Computed values

compound, symmetry, case, method, result
Al₆LaMn, P4/mmm, FM ordering, WC, average DOS within approximately ±0.4 eV of the Fermi level 0.513 states/eV per atom; near-EF spin polarization -38.93 %; largest atomic spin magnetic moment 2.483 Bohr magnetons
Sr5Ga5Si, P-6m2, -, r²SCAN, average DOS within approximately ±0.4 eV of the Fermi level 0.324 states/eV per atom